Calculations on YCo6Si6 in #191 with r2SCAN yield a density of states at the Fermi level of 0.28 per eV per atom. Calculations on Co2Pt7 in #69 with r2SCAN yield a calculated band gap E_g of 0.00 eV.